Calculated properties

Formula & Case & Theory & TS bond distance of the F–F bond cleaved in the reaction [Å] \\
\hline
bare anatase TiO2(101) & etch step F2(g) → F (on 1 O) + F (on 1 Ti) (F2 breaking its F-F bond), 1.16 nm² cell & r²SCAN+rVV10 & 1.45 \\